Cs2KRbAg2Sb2 (Pm, No. 6) by vdW-DF3-opt2 => ΔH_mix relative to CsRbAgSb (Ama2) and CsKAgSb (Ama2) -0.355 meV atom⁻¹